First-principles data

a 6-atom Ir cluster on a free monolayer of MoS2, with one top S in 16 missing, lowest form found, unreacted with the surface
functional: rev-vdW-DF2
remark: the same calculation in r2SCAN+rVV10 missed its lab check
energy per metal atom referenced to the bulk phase of the metal: 2.20 eV
average binding energy per atom of the supported cluster, free-atom reference (positive = bound): 5.51 eV

W6 cluster adsorbed on monolayer WSe2, lowest form found, unreacted with the surface
functional: r²SCAN+rVV10
remark: this method missed its lab check
energy per metal atom referenced to the bulk phase of the metal: 3.54 eV
average binding energy per atom of the supported cluster, free-atom reference (positive = bound): 4.81 eV
binding energy relative to separate adsorbed clusters of 3 and 3 atoms (positive if bound): 7.61 eV

Mo3 cluster adsorbed on monolayer MoTe2, lowest form found, unreacted with the surface
functional: DFT-PBEsol
remark: the same calculation in r2SCAN+rVV10 missed its lab check; the flat form isn't level
energy per metal atom referenced to the bulk phase of the metal: 3.57 eV
average binding energy per atom of the supported cluster, free-atom reference (positive = bound): 3.55 eV

cluster of 6 rhodium atoms on the (101) face of α-cristobalite SiO2 bearing 4.9 silicon-bound CH3 groups per square nanometer, lowest form found, unreacted with the surface
functional: r²SCAN+rVV10
remark: this method missed its lab check; rests on an intact structure that is metastable against reacting with the surface
energy per metal atom referenced to the bulk phase of the metal: 2.67 eV
average binding energy per atom of the supported cluster, free-atom reference (positive = bound): 3.12 eV
binding energy relative to separate adsorbed clusters of 4 and 2 atoms (positive if bound): 3.69 eV
binding energy relative to separate adsorbed clusters of 3 and 3 atoms (positive if bound): 4.69 eV

Au_4 on clean Ge(100)-p(2×2) with buckled dimers, lowest form found, unreacted with the surface
functional: rev-vdW-DF2
remark: the same calculation in r2SCAN+rVV10 missed its lab check; rests on an intact structure that is metastable against reacting with the surface; the flat form isn't level
energy per metal atom referenced to the bulk phase of the metal: 0.38 eV
average binding energy per atom of the supported cluster, free-atom reference (positive = bound): 2.99 eV
binding energy relative to separate adsorbed clusters of 2 and 2 atoms (positive if bound): 0.37 eV

platinum cluster (n = 6) on a bare TiN(111) substrate with an titanium-terminated surface, lowest form found, unreacted with the surface
functional: DFT-PBEsol
remark: the same calculation in r2SCAN+rVV10 missed its lab check; a larger cell may hold a lower, longer shape; the slab's magnetism may be an artefact
energy per metal atom referenced to the bulk phase of the metal: -1.13 eV
binding energy relative to separate adsorbed clusters of 4 and 2 atoms (positive if bound): 0.32 eV
binding energy relative to separate adsorbed clusters of 3 and 3 atoms (positive if bound): 0.31 eV

2-atom Rh cluster on β-Si3N4(10-10) with 4.5 NH2 and 4.5 NH per nm², lowest form found, unreacted with the surface
functional: r²SCAN+rVV10
remark: this method missed its lab check; may include a change of the surface itself; an atom lies within the surface
energy per metal atom referenced to the bulk phase of the metal: 3.39 eV
average binding energy per atom of the supported cluster, free-atom reference (positive = bound): 2.40 eV

cluster of 5 Co atoms on Al(111), lowest form found, unreacted with the surface
functional: r²SCAN+rVV10
remark: this method missed its lab check; rests on an intact structure that is metastable against reacting with the surface; the reference is hcp Co, though this method puts fcc lower
energy per metal atom referenced to the bulk phase of the metal: 1.00 eV